DFT results

Within LC-ωPBE-D3(BJ)/SMD//B3LYP-D4, the aqueous cleavage of the Si-H bond of Si(SiH3)(NH2)(OH)-H (a cluster model of silicon with nitrogen) by F⁻ (associative pathway, 3 additional explicit waters, etchant concentration 1 mol/L) (remark: this method missed its lab check) is found to have a Gibbs energy of the third intermediate relative to the separated reactants (adduct, 25 °C) of 30.1 kJ/mol, a Gibbs energy of the fourth transition state relative to the separated reactants (Si-H breaks, 25 °C) of 74.7 kJ/mol, a Gibbs energy of the fourth intermediate relative to the separated reactants (with the bond broken and a new group on the center, 25 °C) of 39.5 kJ/mol, a Gibbs energy of the fifth transition state relative to the separated reactants (H transfer, 25 °C) of 42.6 kJ/mol and a Gibbs energy of the product complex relative to the separated reactants (25 °C) of -54.9 kJ/mol.
Within HSE06 on r²SCAN+rVV10 geometries, monoclinic Hf₀.₅Zr₀.₅O₂, space group P21/c, doped with barium (6.25% of cation sites) and containing 3.12% compensating oxygen vacancies (coherent with the (001) plane of the polar phase at -2% biaxial strain, in its own most stable orientation, one SQS supercell (Hf₁₅Zr₁₅Ba₂O₆₂)) (remark: not checked against measurements) is found to have a calculated band gap (counting any defect levels) of 5.44 eV.
HCl(ads) on CoSi(100) with Co/Si termination was studied in optB88-vdW//rev-vdW-DF2 (remark: the same calculation in rev-vdW-DF2 missed its lab check), where its adsorption energy (negative if bound) equals -0.47 eV.
Within r²SCAN+rVV10//rev-vdW-DF2, the reaction Mo(CH2CHCH2)Cp(CO)2* → MoCp(CO)2* + CH2CHCH2* on Mo(321) (remark: this method puts whole depositions too far uphill) is found to have a reaction energy (each species adsorbed separately) of -1.23 eV.